DFT results

Within ωB97M-V//PBE0-D3(BJ), gaseous In(hfac) (hfac: hexafluoroacetylacetonato) is found to have a ground-state spin multiplicity of 1.

gaseous MoCpMe⁻ (anion of: (cyclopentadienyl)(methyl)molybdenum) was studied in ωB97M-V//ωB97X-D3(BJ), where its ground-state spin multiplicity equals 2.

Within ωB97M-V//ωB97X-D3(BJ), gaseous PtCl2(CO)⁺ (cation of: carbonyldichloroplatinum) is found to have a ground-state spin multiplicity of 2.

gaseous InHI⁻ (anion of: hydridoiodoindium) was studied in ωB97M-V//ωB97X-D3(BJ), where its ground-state spin multiplicity equals 1.

Within ωB97M-V//ωB97X-D3(BJ), gaseous Rh(acac)(C4H6)⁻ (anion of: (acetylacetonato)(butadiene)rhodium) is found to have a ground-state spin multiplicity of 2.

gaseous CoCp(OH2)⁺ (cation of: aqua(cyclopentadienyl)cobalt) was studied in ωB97M-V//ωB97X-D3(BJ), where its ground-state spin multiplicity equals 4.

gaseous CoCp(CO)⁻ (anion of: carbonyl(cyclopentadienyl)cobalt) was studied in ωB97M-V//ωB97X-D3(BJ) (remark: spin-contaminated), where its ground-state spin multiplicity equals 2.

Within ωB97M-V//ωB97X-D3(BJ), gaseous BH(PH3)⁻ (anion of: hydrido(phosphine)boron) is found to have a ground-state spin multiplicity of 2.

gaseous SbHMe⁺ (cation of: hydrido(methyl)antimony) was studied in ωB97M-V//ωB97X-D3(BJ), where its ground-state spin multiplicity equals 1.

Within ωB97M-V//PBE0-D3(BJ), gaseous MoCp(CO)2(NO) is found to have a ground-state spin multiplicity of 1.

Within ωB97M-V//PBE0-D3(BJ), gaseous ScF2 is found to have a ground-state spin multiplicity of 2.

Within ωB97M-V//ωB97X-D3(BJ), gaseous InEt2⁻ (anion of: diethylindium) is found to have a ground-state spin multiplicity of 1.

gaseous IrMeCl3⁺ (cation of: trichloro(methyl)iridium) was studied in ωB97M-V//ωB97X-D3(BJ), where its ground-state spin multiplicity equals 1.

gaseous VCl was studied in ωB97M-V//PBE0-D3(BJ), where its ground-state spin multiplicity equals 5.

Within ωB97M-V//ωB97X-D3(BJ), gaseous FeBr2(CO)4 (name: dibromotetracarbonyliron) is found to have a ground-state spin multiplicity of 1.

gaseous BaH⁻ (anion of: barium monohydride) was studied in ωB97M-V//ωB97X-D3(BJ), where its ground-state spin multiplicity equals 1.